Computed values

crystal; space group; system; theory; result
tetragonal MgZnSe2; P-4m2, no. 115; gallium substituting for zinc (Ga_{Zn}), an ordered alloy; r2SCAN+rVV10; Q_Bader(Ga), q = +1 1.14 e
GaF3(01-12) with one added GaF3 unit; -; added Ga atom (originally bonded to 6 F) carrying 1 Br (the surface has 1 F fewer), 2.01 nm² cell; r2SCAN+rVV10; "Ga Bader charge 1.96 e; outward atomic displacement of Ga 0.10 Å; shortest Ga–surface bond length 1.92 Å; remaining surface coordination of the Ga atom, ligands excluded 4"